Calculated properties

GGA-PBEsol gives halite-structured Al<sub>0.75</sub>Sc<sub>0.25</sub>N with a cation-site Hf occupancy of 2.08% and an anion-site C occupancy of 2.08% (fully relaxed, single Al<sub>35</sub>Sc<sub>12</sub>HfCN<sub>47</sub> SQS) (remark: the same calculation in HSE06 missed its lab check) a theoretical E<sub>gap</sub> (counting any defect levels) of 1.28 eV. LDA predicts that a bilayer of WSiGeN4 (N-Ge-N-W-N-Si-N from the bottom) on WSi2N4 in AbBcBbA CbBaBbC stacking (stacking notation starts at the bottom, capitals mark anions, common in-plane lattice imposed on the layers) (remark: not checked against measurements) has a theoretical E<sub>gap</sub> of 1.32 eV. HSE06 on r²SCAN+rVV10 geometries predicts that the polar Pca2₁ phase of Hf<sub>0.5</sub>Zr<sub>0.5</sub>O<sub>2</sub> with 6.25 cat.% La and 6.25 cat.% Ta (ε = +2% (biaxial), (001) film, Hf<sub>14</sub>Zr<sub>14</sub>La<sub>2</sub>Ta<sub>2</sub>O<sub>64</sub> SQS supercell, uniform P reversal, spacer and polar layers trading places) has a theoretical E<sub>gap</sub> (at the transition state) of 5.43 eV. HSE06 on r²SCAN+rVV10 geometries gives rock salt Al0.67Sc0.33N with Zn on 2.08% of the cation sites and Si on 2.08% of the cation sites (stress-free, one quasi-random Al30Sc16SiZnN48 cell) (remark: this method missed its lab check) a theoretical E<sub>gap</sub> (counting any defect levels) of 2.61 eV. HSE06 on r²SCAN+rVV10 geometries predicts that an NbOI2-type monolayer of NbOBr2 (at -1% biaxial strain, relaxed from a polar start) (remark: not checked against measurements) has a theoretical E<sub>gap</sub> of 1.79 eV. HSE06 on r²SCAN+rVV10 geometries predicts that m-phase Hf<sub>0.5</sub>Zr<sub>0.5</sub>O<sub>2</sub> (P21/c) with a tin content of 6.25% of all cations (coherent with the (111) plane of the polar phase at +2% biaxial strain, in its own most stable orientation, one SQS supercell (Hf<sub>15</sub>Zr<sub>15</sub>Sn<sub>2</sub>O<sub>64</sub>)) (remark: not checked against measurements) has a theoretical E<sub>gap</sub> (counting any defect levels) of 5.49 eV. rev-vdW-DF2 with spin-orbit coupling predicts that an antiparallel CaBr<sub>2</sub> bilayer built from CdI<sub>2</sub>-type layers, AbC AcB stacked (site order: bottom to top, uppercase = anion) (remark: not checked against measurements) has a theoretical E<sub>gap</sub> of 4.57 eV. HSE06 on r²SCAN+rVV10 geometries predicts that polar orthorhombic (Pca21) Hf0.5Zr0.5O2 with Y on 12.5% of the cation sites and Mo on 6.25% of the cation sites (stress-free, one quasi-random Hf13Zr13Y4Mo2O64 cell, uniform polarization reversal through the tetragonal structure) (remark: the tetragonal structure is distorted) has a theoretical E<sub>gap</sub> (at the transition state) of 3.26 eV. HSE06 on r²SCAN+rVV10 geometries predicts that wurtzite GaN with Mg on 37.5% of the cation sites and W on 12.5% of the cation sites (stress-free, one quasi-random Ga24Mg18W6N48 cell, lowest unconstrained path found for polarization reversal in 48 formula units) has a theoretical E<sub>gap</sub> (at the transition state) of 0.97 eV. HSE06 on r²SCAN+rVV10 geometries gives a single layer of NbOI<sub>2</sub>-structured TaOClBr with Cl and Br alternating on the bridging sites and the metal atoms paired across Cl (structure relaxed starting from a polar configuration) (remark: not checked against measurements; it has no polar well; another form is lower than the polar one) a theoretical E<sub>gap</sub> of 1.87 eV. HSE06 on r²SCAN+rVV10 geometries gives polar orthorhombic (Pca21) ZrO2 with Sr on 6.25% of the cation sites and compensating vacancies on 3.12% of the O sites (clamped to the polar phase's (111) plane at -2% biaxial strain, in its own lowest orientation, one quasi-random Zr30Sr2O62 cell) (remark: not checked against measurements) a theoretical E<sub>gap</sub> (counting any defect levels) of 5.22 eV. DD-PBE0 on r²SCAN+rVV10 geometries predicts that a (101) superlattice of rutile TiO2 and ZrO2 (3 and 1 cation planes in turn, stress-free, space group P21/c) (remark: not checked against measurements; the rutile cell can't hold a distortion that may lower it) has a theoretical E<sub>gap</sub> of 3.34 eV. HSE06 on r²SCAN+rVV10 geometries predicts that (Mg, Ta):HfO<sub>2</sub>, antipolar orthorhombic Pbca, Mg/(all cations) = 6.25%, Ta/(all cations) = 12.5% (fully relaxed, single Hf<sub>26</sub>Ta<sub>4</sub>Mg<sub>2</sub>O<sub>64</sub> SQS) (remark: not checked against measurements) has a theoretical E<sub>gap</sub> (counting any defect levels) of 4.77 eV. HSE06 on r²SCAN+rVV10 geometries predicts that rutile-type TiO<sub>2</sub> with 1 substitutional Y on the Ti sublattice and 1 interstitial Li per 16-formula-unit cell (space group P1, fully optimized lattice, most stable atomic arrangement found) (remark: not checked against measurements; the rutile cell can't hold a distortion that may lower it) has a theoretical E<sub>gap</sub> of 3.56 eV. HSE06 on r²SCAN+rVV10 geometries predicts that wurtzite GaN with Zn on 37.5% of the cation sites and W on 12.5% of the cation sites (stress-free, one quasi-random Ga24Zn18W6N48 cell) (remark: this method missed its lab check; a structure has almost no gap, so the k-mesh may be too coarse) has a theoretical E<sub>gap</sub> (counting any defect levels) of 0.34 eV. HSE06 on r²SCAN+rVV10 geometries predicts that vacancy-compensated antipolar Pbca-ZrO<sub>2</sub> (6.25 cation% Al, 3.12 cation% Si, 1.56% of O sites vacant) (fully relaxed, single Zr<sub>29</sub>Al<sub>2</sub>SiO<sub>63</sub> SQS) (remark: not checked against measurements) has a theoretical E<sub>gap</sub> (counting any defect levels) of 5.14 eV. r²SCAN predicts that orthorhombic HfO<sub>2</sub> (Pbcn, nonpolar) with cation substitution levels of 12.5% Y and 6.25% Ti and a compensating O-site vacancy fraction of 3.12% (fully relaxed, single Hf<sub>26</sub>Y<sub>4</sub>Ti<sub>2</sub>O<sub>62</sub> SQS) (remark: not checked against measurements) has a theoretical E<sub>gap</sub> (counting any defect levels) of 3.71 eV. optB86b-vdW predicts that a bilayer of SnSSe (Se-Sn-S from the bottom) on PtSe2 in AbC AbC stacking (sites lettered from the bottom, anions in capitals, strained to a common lattice) (remark: not checked against measurements) has a theoretical E<sub>gap</sub> of 0.36 eV. HSE06 on r²SCAN+rVV10 geometries gives wurtzite AlN with Zn on 8.33% of the cation sites and Zr on 8.33% of the cation sites ((0001) film at 0% biaxial strain, one quasi-random Al40Zn4Zr4N48 cell, uniform polarization reversal through the layered hexagonal structure) a theoretical E<sub>gap</sub> (at the transition state) of 2.92 eV. HSE06 on r²SCAN+rVV10 geometries gives antipolar o-Hf<sub>0.75</sub>Zr<sub>0.25</sub>O<sub>2</sub> (Pbca) with 6.25% La cation substitution compensated by 1.56% vacancies on the O sublattice (fully relaxed, single Hf<sub>23</sub>Zr<sub>7</sub>La<sub>2</sub>O<sub>63</sub> SQS) (remark: not checked against measurements) a theoretical E<sub>gap</sub> (counting any defect levels) of 5.19 eV. HSE06 on r²SCAN+rVV10 geometries predicts that Mg and Sn co-doped wurtzite GaN (16.7% and 16.7% of cation sites, respectively) (fully relaxed, single Ga<sub>32</sub>Mg<sub>8</sub>Sn<sub>8</sub>N<sub>48</sub> SQS) (remark: this method missed its lab check) has a theoretical E<sub>gap</sub> (counting any defect levels) of 1.95 eV. HSE06 on r²SCAN+rVV10 geometries gives sphalerite-type GaN with Li and Si occupying 2.08% and 4.17% of the cation sublattice, respectively (fully relaxed, single Ga<sub>45</sub>Si<sub>2</sub>LiN<sub>48</sub> SQS) (remark: this method missed its lab check) a theoretical E<sub>gap</sub> (counting any defect levels) of 2.73 eV. HSE06 on r²SCAN+rVV10 geometries predicts that HfO<sub>2</sub>:La (tetragonal P42/nmc, 12.5 cat.% La, compensating V_O at 3.12% of O sites, dopants sequentially filling adjacent cation planes ⊥ polar-phase c axis) (σ = 0, Hf<sub>28</sub>La<sub>4</sub>O<sub>62</sub> supercell) (remark: not checked against measurements; the tetragonal cell is distorted, and is tetragonal only on average) has a theoretical E<sub>gap</sub> (counting any defect levels) of 5.84 eV. HSE06 on r²SCAN+rVV10 geometries predicts that Li and P co-doped wurtzite GaN (8.33% and 8.33% of cation sites, respectively) (zero stress, single Ga<sub>40</sub>Li<sub>4</sub>P<sub>4</sub>N<sub>48</sub> SQS, lowest-energy unconstrained switching path found, 48 f.u. reversed) has a theoretical E<sub>gap</sub> (at the transition state) of 2.07 eV.